First-principles data

GeHgSe₂ (#31), (100)-oriented surface, film thickness 9.8 Å by PW91 → ionization potential 5.26 eV